At the r2SCAN + harmonic transition-state theory level, near-interface V_O, SiO2 on Si-strained Si0.5Ge0.5(001) (0.1 Å into the amorphous SiO2 from interface 1, total charge +1, reaction: among the atoms of Si-H-Si, a step that breaks Si-H and forms Si-Si and O-H) (remark: one path at one site in one model; a more direct path may be much lower; more than one step, with one saddle converged; only H's modes are counted; no tunnelling; not checked against measurements) shows a kinetic isotope effect on the forward rate, hydrogen over deuterium (at 125 °C) of 2.4, a kinetic isotope effect on the forward rate, hydrogen over deuterium (at 400 °C) of 1.8, a kinetic isotope effect on the reverse rate, hydrogen over deuterium (at 125 °C) of 4.9 and a kinetic isotope effect on the reverse rate, hydrogen over deuterium (at 400 °C) of 2.6.
According to r2SCAN + harmonic transition-state theory, an N-Si2 dangling bond near the polar Al0.25Ga0.75N/Si3N4 interfaces (4.8 Å into the amorphous Si3N4 from interface 2, the N face, (000-1), of Al0.25Ga0.75N against Si3N4, total charge 0, reaction: N-H → bare N + H on a nearby anion) (remark: one path at one site in one model; only H's modes are counted; no tunnelling; not checked against measurements) has a kinetic isotope effect on the forward rate, hydrogen over deuterium (at 125 °C) of 3.3, a kinetic isotope effect on the forward rate, hydrogen over deuterium (at 400 °C) of 2.2, a kinetic isotope effect on the reverse rate, hydrogen over deuterium (at 125 °C) of 3.7 and a kinetic isotope effect on the reverse rate, hydrogen over deuterium (at 400 °C) of 2.3.
According to r2SCAN + harmonic transition-state theory, HfSiO4/Si(001) interface with a nearby oxygen vacancy (2.7 Å into the amorphous HfSiO4 from interface 1, the upper (001) face of Si against HfSiO4, total charge +1, reaction: H in the O vacancy → the vacancy + H on a nearby anion) (remark: one path at one site in one model; only H's modes are counted; no tunnelling; not checked against measurements) has a kinetic isotope effect on the forward rate, hydrogen over deuterium (at 125 °C) of 0.8 and a kinetic isotope effect on the forward rate, hydrogen over deuterium (at 400 °C) of 1.0.
According to r2SCAN + harmonic transition-state theory, near-interface N vacancy in Al2O3/GaN(0001) (6.1 Å into the GaN from interface 2, the N face, (000-1), of GaN against Al2O3, total charge +2, reaction: H in the N vacancy → the vacancy + H on a nearby anion) (remark: one path at one site in one model; only H's modes are counted; no tunnelling; not checked against measurements) has a kinetic isotope effect on the forward rate, hydrogen over deuterium (at 125 °C) of 1.1 and a kinetic isotope effect on the forward rate, hydrogen over deuterium (at 400 °C) of 1.3.
At the r2SCAN + harmonic transition-state theory level, a regular Al-O bond near the interface of Al2O3 on As-terminated In0.5Ga0.5As(001) (1.0 Å into the amorphous Al2O3 from interface 1, the upper As-terminated (001) face of In0.5Ga0.5As against Al2O3, total charge 0, reaction: Al-O + NH3 → Al-NH2 + H-O) (remark: one path at one site in one model; the bonds that change differ from those named; an end point may not be fully relaxed; only H's modes are counted; no tunnelling; not checked against measurements) shows a kinetic isotope effect on the forward rate, hydrogen over deuterium (at 125 °C) of 3.6 and a kinetic isotope effect on the forward rate, hydrogen over deuterium (at 400 °C) of 2.3.
At the r2SCAN + harmonic transition-state theory level, a near-interface oxygen vacancy in the Al2O3/In-terminated InP(001) stack (2.5 Å into the amorphous Al2O3 from interface 1, the upper cation-terminated (001) face of InP against Al2O3, total charge +1, reaction: H in the O vacancy → the vacancy + H on a nearby anion) (remark: one path at one site in one model; only H's modes are counted; no tunnelling; not checked against measurements) shows a kinetic isotope effect on the forward rate, hydrogen over deuterium (at 125 °C) of 2.3, a kinetic isotope effect on the forward rate, hydrogen over deuterium (at 400 °C) of 1.8, a kinetic isotope effect on the reverse rate, hydrogen over deuterium (at 125 °C) of 3.8 and a kinetic isotope effect on the reverse rate, hydrogen over deuterium (at 400 °C) of 2.3.
At the r2SCAN + harmonic transition-state theory level, Si dangling-bond defect of the Si_2O≡Si type near the interface of Al2O3 on Si(001) (0.6 Å into the Si from interface 2, the lower (001) face of Si against Al2O3, total charge 0, reaction: Si-H + H′2 → Si-H′ + HH′) (remark: one path at one site in one model; only H's modes are counted; no tunnelling; the same calculation in HSE06 missed its lab check) shows a kinetic isotope effect on the forward rate, hydrogen over deuterium (at 125 °C) of 2.7, a kinetic isotope effect on the forward rate, hydrogen over deuterium (at 400 °C) of 2.3, a kinetic isotope effect on the reverse rate, hydrogen over deuterium (at 125 °C) of 2.9 and a kinetic isotope effect on the reverse rate, hydrogen over deuterium (at 400 °C) of 2.3.